r2SCAN molecular dynamics gives one impact of a neutral 25 eV Ar atom on pristine copper (100) surface (normal incidence, impact parameters 0.95 and 1.75 Å to two top-layer Cu atoms, slab at 0 K, depth measured from the topmost host atom, positive inward) (remark: one trajectory, not a mean) a distance of the incident particle from the nearest target atom 35.8 fs into the simulation of 1.75 Å, a distance of the incident particle from the nearest target atom 48.7 fs into the simulation of 1.90 Å, a distance of the incident particle from the nearest target atom 87.3 fs into the simulation of 2.58 Å, a distance of the incident particle from the nearest target atom 103.9 fs into the simulation of 2.98 Å, a distance of the incident particle from the nearest target atom 120.1 fs into the simulation of 3.39 Å and a distance of the incident particle from the nearest target atom 152.6 fs into the simulation of 4.35 Å.

r2SCAN molecular dynamics predicts that one impact of a neutral 12 eV H atom on pristine Si(100) in the p(2×2) asymmetric-dimer structure (normal incidence, impact parameters 1.79 Å to top-layer Si and 0.84 Å to Si at depth 1.4 Å, slab at 0 K, depth measured from the topmost host atom, positive inward) (remark: one trajectory, not a mean) has a distance of the incident particle from the nearest target atom 0.2 fs into the simulation of 3.08 Å, a distance of the incident particle from the nearest target atom 1.5 fs into the simulation of 2.59 Å, a distance of the incident particle from the nearest target atom 2.8 fs into the simulation of 2.17 Å, a distance of the incident particle from the nearest target atom 4 fs into the simulation of 1.84 Å, a distance of the incident particle from the nearest target atom 5.3 fs into the simulation of 1.65 Å and a distance of the incident particle from the nearest target atom 6.6 fs into the simulation of 1.20 Å.

r2SCAN molecular dynamics gives one impact of a neutral 8 eV He atom on pristine tungsten (100) surface (normal incidence, impact parameters 1.87 Å to top-layer W and 0.60 Å to W at depth 1.5 Å, slab at 0 K, depth measured from the topmost host atom, positive inward) (remark: one trajectory, not a mean) a distance of the incident particle from the nearest target atom 0.7 fs into the simulation of 3.51 Å, a distance of the incident particle from the nearest target atom 4 fs into the simulation of 2.98 Å, a distance of the incident particle from the nearest target atom 7.4 fs into the simulation of 2.51 Å, a distance of the incident particle from the nearest target atom 10.9 fs into the simulation of 2.13 Å, a distance of the incident particle from the nearest target atom 14.8 fs into the simulation of 1.89 Å and a distance of the incident particle from the nearest target atom 20.7 fs into the simulation of 1.43 Å.

r2SCAN molecular dynamics predicts that one impact of a neutral 50 eV Ar atom on initially bare monoclinic HfO2(-111), after adding 10.7 HF per nm² (projectile launched perpendicular to the surface, aimed to miss hydrogen 0.3 Å deep by 1.26 Å and fluorine 0.2 Å deep by 1.79 Å, 0 K substrate, depths taken from the highest host atom, negative above it) (remark: one trajectory, not a mean) has a distance of the incident particle from the nearest target atom 0.8 fs into the simulation of 3.11 Å, a distance of the incident particle from the nearest target atom 5 fs into the simulation of 2.53 Å, a distance of the incident particle from the nearest target atom 9.2 fs into the simulation of 1.99 Å, a distance of the incident particle from the nearest target atom 13.5 fs into the simulation of 1.58 Å, a distance of the incident particle from the nearest target atom 17.9 fs into the simulation of 1.52 Å and a distance of the incident particle from the nearest target atom 22.5 fs into the simulation of 1.74 Å.